ZnNi$_2$Si (space group Fm-3m) was studied in phonons alone in PBEsol, at 300 K, where its mean free path of electrons at 300 K equals 9.5 nm.

Within phonons alone in r²SCAN, at 300 K, La2CI (space group P63/mmc) is found to have a mean free path of electrons at 300 K of 3.7 nm.